{"formula": "NbRhSn", "sg": "F4̄3m", "xc": "HSE", "theoretical minimum vertical gap between the valence and conduction bands [eV]": 1.54}
{"formula": "cubic antiperovskite Na₃OBr", "xc": "HSE", "theoretical minimum vertical gap between the valence and conduction bands [eV]": 3.38}
{"formula": "KIrF₆", "sg": "R3̄", "xc": "HSE", "theoretical minimum vertical gap between the valence and conduction bands [eV]": 2.01}
{"formula": "Sr₆ZrO₈", "sg": "Fm3̄m", "xc": "HSE", "theoretical minimum vertical gap between the valence and conduction bands [eV]": 5.32}